Simulation summary

## gas-phase oxidative addition Rh(acac)(cod) + HCl → RhH(acac)(cod)Cl, acac: acetylacetonate, cod: 1,5-cyclooctadiene
ωB97M-V//ωB97X-D3(BJ) results
Eckart tunneling coefficient of the highest-lying transition state at 100 °C: 1.3
Eckart tunneling coefficient of the highest-lying transition state at 200 °C: 1.2
Eckart tunneling coefficient of the highest-lying transition state at 300 °C: 1.1
Eckart tunneling coefficient of the highest-lying transition state at 400 °C: 1.1

## gaseous Ni(PF3)4, name: tetrakis(trifluorophosphine)nickel
PBE0-D3(BJ)//ωB97X-D3(BJ) results
remark: not checked against measurements
EA_ad: 0.71 eV
vertical electron detachment energy of the anion: 3.40 eV

## amorphous HfO$_{2}$ surface with OH at an areal density of 6.7 nm⁻², surface Hf atom (bonded to 6 O, and to O of the adsorbate; 3.0 Å below the adsorbate-free surface's top heavy atom) beside intact adsorbed MeOH, coverage 0.84 per nm²
r2SCAN ΔSCF on r2SCAN+rVV10 geometries results
remark: its lab check passed, but had no case like this; one small patch, and a learned potential made the glass; less sure for a transition metal in a compound
Hf 4f7/2 binding energy shift relative to the substrate peak: 0.40 eV
Hf 4f7/2 BE shift from the substrate line (initial-state part only): 0.25 eV
relaxation contribution to the Hf 4f7/2 chemical shift with respect to the substrate peak: 0.15 eV

## CH$_{3}$OH adsorbate on ruthenium (10-15) with ethylbenzene preadsorbed at an areal density of 1.8 nm⁻², 1.69 nm² cell, PhEt: ethylbenzene
rev-vdW-DF2 results
remark: this method missed its lab check on clean surfaces; the clean surface's cell may differ in width
change in adsorption energy relative to the clean surface (positive = weaker binding): 0.37 eV

## low-density amorphous InGaZnO$_{4}$ (5.53 g/cm³), O atom (bonded to 3 In and 1 Zn; 3.79 Å from the defect) at an O vacancy holding two H (charge +2; as one H on metal and a hydroxyl; the missing O was bonded to 1 In, 1 Ga and 1 Zn; nearest metals Zn at 1.9 Å, In at 2.1 Å, Ga at 2.7 Å, Zn at 3.4 Å and Zn at 3.4 Å)
r2SCAN meta-GGA results
remark: not checked against measurements; a learned potential made the glass; without the cell's charged background, about 0.2 eV higher per unit of positive charge; with the core hole its sign may differ
initial-state O 1s core-level binding energy shift relative to the O average in the defect-free film: 0.56 eV
initial-state O 1s core-level shift (CLS) from the same atom's binding energy in the pristine structure: 0.10 eV

## a-Al$_{2}$O$_{3}$ slab with 7.2 surface OH per nm², reaction MoOF4 → MoOF3* + F* at a full inhibitor layer of acetic acid (bound by AcOH + OH* → C2H3O2* + H2O; 5.4 per nm²), less one molecule per cell,, 1.11 nm² cell
rev-vdW-DF2//r2SCAN+rVV10 results
remark: not checked against measurements; one patch of a glass that a learned potential made; the reference layer relaxed to a lower form; the slab has a lower form
TS energy relative to separated reactants: 0.68 eV
activation energy from the adsorbed state: 1.54 eV
inhibitor-induced shift in transition-state energy (inhibited minus uninhibited surface, each at its best site): 1.12 eV
reaction energy to the adsorbed products, relative to the separated reactants: 0.25 eV

## bare TiN(100), reaction [C5H8O2]H* + RuO4 → [C5H8O2]ORuO2(OH)* at a full inhibitor layer of pivalic acid (bound by tBuCOOH → C5H9O2* + ½ H2; 3.9 per nm²), 1.78 nm² cell
rev-vdW-DF2//r2SCAN+rVV10 results
remark: not checked against measurements; an unconfirmed saddle; its electronic state is in doubt; the adsorbed precursor is ionized, so this holds only at about one per cell; the reference layer relaxed to a lower form
activation energy from the adsorbed state: 1.49 eV

## 4H-SiC, Al$_\text{Si}$–B$_\text{Si}$, 4H polytype, charge 0, Cs symmetry, local vibrational mode: the 2nd highest of 3, in a phonon gap
r2SCAN meta-GGA results
remark: the structure may be metastable in r2SCAN
mode KE fraction on one C (1.68 Å from defect B): 0.42
mode KE fraction on one C (1.66 Å from defect B): 0.18
fractional contribution of the defect's boron atom to the kinetic energy of the mode: 0.12

## OH-terminated α-cristobalite SiO$_{2}$(101), 4.9 single SiOH/nm², reaction O-H* + GaMe3 → O-GaMe2* + CH4 (first ligand exchange), 1.63 nm² cell
transition-state theory on HSE06-D3(BJ)//r2SCAN+rVV10 results
remark: r2SCAN+rVV10 missed its lab check on barriers
log10(k/s⁻¹) from the adsorbed state at 300 °C: 7.0
log10(k/s⁻¹) from the adsorbed state at 400 °C: 7.9

## amorphous SiCN:H with a hydrogen content of 39 at.% (simulation cell Si$_{36}$N$_{22}$C$_{28}$H$_{54}$), one HCl molecule
r2SCAN+rVV10 results
remark: not checked against measurements; the glass is a bond-switching model; for the intact gas, which may also react with the glass; in some cells what the saddle joins is unconfirmed, or the top is approximate, as no saddle converged, or the gas reacts beyond the saddle, or one of the path's saddles is unconfirmed, so the barrier may be too low
median permeation activation energy E$_{P}$ (5 cells, maximum along the most favorable pathway through the glass, measured from the free gas): 0.66 eV
E$_{top}$ − E$_{gas}$ for permeation, ZPE included (highest point of the easiest path through the glass above the free-gas level, 5-cell median): 0.72 eV
median diffusion barrier over 5 cells (highest point on the lowest-barrier path through the glass, relative to the lowest-energy site): 1.04 eV
ZPE-corrected diffusion barrier (highest point on the lowest-barrier path through the glass, relative to the most stable site, median of 5 cells): 1.03 eV

## beta-Si$_{3}$N$_{4}$ (space group P6$_{3}$/m, hexagonal), C$_\text{Si}$–H$_\text{i}$, net spin 0 μB at charge -1 and 1 μB at charge -2
HISS results
remark: it has rearranged away from the named sites; one charge is never the lowest (negative U); one vibration describes it poorly; from an extrapolated curve; such values missed their lab check
HR factor, q = -2, starting at the q = -1 geometry: 54

## gas-phase ion-pair formation e⁻ + MgH(iPr) → Mg(iPr)⁺ + H⁻ + e⁻
PBE0-D3(BJ)//ωB97X-D3(BJ) results
remark: not checked against measurements
thermochemical reaction threshold ΔE(0 K): 8.46 eV

## free-standing ZrO$_{2}$ slab (parent phase: polar orthorhombic Pca21, orientation: (011), cation layers: 8), polar axis c, with 1 × (O added as a peroxide) on each face per 38 Å² cell, faces named by its polarization as cut
PBEsol on r2SCAN+rVV10 geometries results
remark: not checked against measurements
bulk energy of the parent phase with respect to monoclinic P21/c bulk: 52.3 meV per cation

## bare RuAl(110), surface Ru atom (bonded to 6 Al and 4 Ru, and to 2 C of the adsorbate; 0.2 Å above the adsorbate-free surface's top heavy atom) beside intact adsorbed W(CO)6, coverage 1.00 per nm²
PBEsol ΔSCF on r2SCAN+rVV10 geometries results
remark: its lab check passed, but had no case like this; its calibration, in a metal, may not carry over; at best metastable, as a reacted form is lower
ruthenium 3d5/2 electron binding energy below the Fermi level after calibration against a single experimental peak: 279.24 eV

## HfO$_{2}$/SiO$_{2}$ bilayer on (001) silicon, O atom (bonded to 1 Si at 1.66 Å and 1 P at 1.66 Å with an angle of 148°; bonded to the added P; 0.1 Å into the Si from the Si/SiO2 interface at the channel's upper face) at a Si dangling bond (backed by two Si and one O) with P in place of the Si (charge 0; 0.5 Å into the Si from the Si/SiO2 interface at the channel's upper face) in a stack
HSE06 ΔSCF results
remark: atoms' shifts narrowly missed their lab check; one small model of the interface
O 1s BE shift vs. the same atom without the defect: 0.11 eV

## CoCl2(10-14), reaction Co* + 2 Cl* + 2 Hhfac(g) → Co vacancy + Co(hfac)2(g) + 2 HCl(g) at a top Co atom (originally bonded to 5 Cl), 1.49 nm² cell
ωB97M-V//r2SCAN+rVV10 results
remark: r2SCAN+rVV10 missed its lab check on which materials etch; another spin state is close in energy
ΔE$_{rxn}$ per atom removed (overall reaction): 2.37 eV

## wurtzite AlN with Ga on 8.33% of the cation sites and Gd on 8.33% of the cation sites, stress-free, one quasi-random Al40Ga4Gd4N48 cell, single domain
DFT (PBEsol) results
remark: not checked against measurements
e33: 1.56 C/m2
e31: -0.59 C/m2
e15: -0.39 C/m2
e$_{31}$,eff of a substrate-clamped thin film: -1.15 C/m2

## inverse spinel SnZn$_{2}$O$_{4}$ (space group P4$_{1}$22, tetragonal), Al$_\text{Zn}$ defect, on the 4a site with 6 O neighbours at a mean 2.13 Å, with the pure elements as reservoirs
HSE06 hybrid DFT results
remark: not checked against measurements
defect formation enthalpy with the Fermi energy at midgap: -4.77 eV
thermodynamically stable charge state at E$_{F}$ = E$_{VBM}$ + E$_{g}$/2: 1 e
formation energy at the VBM for charge state +1: -6.44 eV

## amorphous In-Ga-Zn oxide (In:Ga:Zn = 3:1:2), O atom (bonded to 2 In and 2 Zn; 3.07 Å from the defect) at an O vacancy holding one H (charge -1; as H on metal; the missing O was bonded to 2 In, 1 Ga and 1 Zn; nearest metals Zn at 1.9 Å, Ga at 2.0 Å, In at 2.1 Å, In at 2.4 Å and Ga at 3.4 Å)
r2SCAN meta-GGA results
remark: such values missed their lab check; a learned potential made the glass; it may ionize in a larger cell; metals trap two of the electrons, and in HSE06 such forms are almost never as stable as charge +1
¹⁷O quadrupolar coupling constant C_Q: -2.90 MHz
EFG asymmetry parameter η: 0.63

## Ge-doped polar orthorhombic Hf$_{0.5}$Zr$_{0.5}$O$_{2}$ (Pca2₁) with Ge on 3.12% of cation sites, stress-free, one quasi-random Zr16Hf15GeO64 cell
DFT-LDA results
remark: not checked against measurements
Hill bulk modulus, B$_{H}$: 224 GPa
VRH shear modulus: 111 GPa

## vacancy of Se in free-standing monolayer PdSe2 (pentagonal)
dielectric-dependent range-separated hybrid r2SCAN results
remark: such values missed their lab check
E(+1/0) - E$_{VBM}$: 0.24 eV
E$_{CBM}$ - E(+1/0): 2.56 eV
ε(+1/0) − E$_{vac}$: -6.06 eV
E(0/-1) - E$_{VBM}$: 2.17 eV
E$_{CBM}$ - E(0/-1): 0.64 eV
ε(0/-1) − E$_{vac}$: -4.13 eV

## Si(100)-(2×1) with one F on each dimer atom and adsorbed SiH$_{2}$I$_{2}$, coverage 0.85 per nm², intact
r2SCAN+rVV10 results
remark: at best metastable, as a reacted form is lower in r2SCAN+rVV10
net Bader charge of the adsorbate: 0.09 e
adsorption-induced change in vacuum level, ΔE$_{vac}$: -0.20 eV

## bare W(110), reaction Mo(cht)(CO)3 → C10H7MoO3* + H* (by C-H scission; Mo(cht)(CO)3 = tricarbonyl(cycloheptatriene)molybdenum) at a full inhibitor layer of acetylacetone (enol) (bound by Hacac → C5H7O2* + ½ H2; 2.7 per nm²), 1.48 nm² cell
r2SCAN+rVV10 results
Bader atomic charge of the W atom taking part in the reaction, at the transition state: 0.22 e
Bader atomic charge of the C atom taking part in the reaction, at the transition state: -0.09 e
Bader atomic charge of the H atom taking part in the reaction, at the transition state: -0.31 e

## single Ru adatom on Mo(110) with Ta in a quarter of its top layer
transition-state theory on RPBE with r2SCAN+rVV10's prefactor results
remark: not checked against measurements; the added element's arrangement is assumed
adatom hop rate per path along the easy diffusion direction at 25 °C: 0.025 s⁻¹
adatom hop rate per path along the easy diffusion direction at 100 °C: 15 s⁻¹
adatom hop rate per path along the easy diffusion direction at 250 °C: 23000 s⁻¹
adatom hop rate per path along the easy diffusion direction at 400 °C: 1.4e+06 s⁻¹